First-principles data

| compound | space group | case | method | remark | result |
|---|---|---|---|---|---|
| SrCaCoAlO5 | P2_12_12_1, #19 | - | r²SCAN | - | energy above competing phases 52 meV/atom |
| GeSi8 | F-43m, #216 | start: r²SCAN | GW (G₀W₀@r²SCAN) | - | computed band gap 1.3 eV |
| platinum gallium germanide Pt2GaGe | Pmc2_1, #26 | - | r²SCAN | - | bulk modulus 150 GPa |
| tetragonal CrB | I41/amd | (001) surface | r²SCAN | - | surface energy 3.0 J/m2 |
| Cu16AlB15OSe31 | P1, #1 | - | r²SCANh | - | magnetic moment 0.0 μB/atom |
| NaNbMo3Se6S2 | P6_3/mmc, #194 | - | r²SCAN+rVV10 | - | volume 22 Å³/atom |
| Ti2Ir2SnTe | I-42d | (100) surface | r²SCAN | may be polar | surface energy 1.9 J/m2 |
| Hg3TeSe2 | Cc, #9 | - | r²SCAN+rVV10 | - | bulk modulus 49 GPa |
| HoNi4Au | F-43m | - | r²SCAN | 4f levels left out | computed band gap 0.0 eV |
| mercury telluride Hg11Te12 | P-42m, #111 | - | r²SCAN+rVV10 | - | formation energy -0.1 eV/atom |
| Zr2NiAlSi3Te2 | C222_1, #20 | - | r²SCAN | - | formation energy -0.7 eV/atom |
| AgCuAl2Te4 | I-4 | - | r²SCAN | - | bulk modulus 52 GPa |
| SbO(PO4) | C2/c, #15 | - | DD-RSH-CAM with spin-orbit coupling | - | computed excess of the least direct gap over the band gap by DD-RSH-CAM 0.00 eV |
| titanium zinc nitride Ti4ZnN2 | Cmcm, #63 | - | r²SCAN | - | computed band gap 0.0 eV |
| scheelite-type NaBiMo2O8 | I-4, #82 | (123) surface plane | r²SCAN+rVV10 | - | surface energy 0.7 J/m2 |
| lithium zirconium nitride Li2Zr5N6 | R-3m, #166 | - | r²SCAN | - | formation energy -1.7 eV/atom |
| Nd(IO3)3 | P21/c | - | r²SCAN | - | shear modulus 25 GPa; Young's modulus 61 GPa |
| Os2Nb4N3 | R3m | (10-11) surface, slab: large | r²SCAN | - | adsorption energy of F by r2SCAN -2.40 eV |
| barium indium vanadium oxide Ba2InVO6 | Fm-3m, #225 | - | HSE | - | computed least direct gap 3.16 eV |
| calcium tantalum oxide Ca4Ta2O9 | P2_1/c, #14 | - | HSE | - | computed band gap 5.6 eV |
| scheelite-type BaMoO4 | I4_1/a, #88 | (001) surface plane | r²SCAN | - | surface energy 0.4 J/m2 |
| Pb2Bi2Cu2O4TeSe | P4mm, #99 | - | r²SCAN+rVV10 | - | step in the vacuum level across a free layer 0.18 eV |
| copper aluminum oxide CuAl5O9 | P-3, #147 | - | r²SCAN | the magnetic order is undecided | largest atomic moment 1.05 μB; magnetisation 0.18 T; lead of parallel spins over the best other order 0.0 meV per magnetic atom |
| AsS3 | P1 | - | r²SCAN+rVV10 | - | exfoliation energy 11.6 meV/Å² |
| Mg2In2SeS4 | P-3m1, #164 | - | HSE | - | computed band gap 1.3 eV |
| LiCuCdGeS4 | Pc | - | r²SCAN | - | shear modulus 24 GPa; Young's modulus 62 GPa |
| indium tin oxide InSnO2 | R-3m, #166 | - | r²SCAN | - | density 6.98 g/cm³; energy above competing phases 107 meV/atom; cohesive energy 4.24 eV/atom; states at Fermi level 0.12 per eV per atom |
| Hf3Se2S4 | C2/m, #12 | - | r²SCAN | - | magnetic moment 0.0 μB/atom |
| CsTlCaSi4O10 | P-1, #2 | - | GGA-PBEsol | - | shear modulus 21 GPa; Young's modulus 55 GPa |
| strontium cadmium sulfide SrCdS2 | R-3m, #166 | - | r²SCAN+rVV10 | - | density 4.70 g/cm³; energy above competing phases 62 meV/atom; cohesive energy 3.92 eV/atom |
| ZrV(BO3)2 | R-3 | - | HSE | - | computed least direct gap 2.56 eV |
| cobalt nickel silicide CoNiSi2 | P2_1, #4 | - | GGA-PBEsol | - | formation energy -0.6 eV/atom |